DFT results

[ωB97M-V//r²SCAN+rVV10] non-crystalline SiO2 with 4.1 surface OH groups per square nanometer, reaction O-H* + Ru(EtCp)(dmpd) → O-Ru(EtCp)* + Hdmpd (Ru(EtCp)(dmpd) = (2,4-dimethylpentadienyl)(ethylcyclopentadienyl)ruthenium) at a full inhibitor layer of acetic acid (bound by AcOH + OH* → C2H3O2* + H2O; 3.4 per nm²), 1.45 nm² cell (remark: not checked against measurements; from a constrained structure, not a true saddle; one patch of a glass that a learned potential made; the slab has a lower form): transition-state energy referenced to the reactants at infinite separation = 1.01 eV, change in transition-state energy on inhibition, inhibited minus uninhibited, most favourable site on each surface = 1.47 eV